DFT results

Formula, Space group, System, Method, E(ε) − E(0) [meV per atom], Uniaxial stress (tension positive) [GPa]
Fe₃Pd₅, No. 123, "-2.4% uniaxial strain along [100], other dimensions held", MEAM (force field), 7.810, -7.907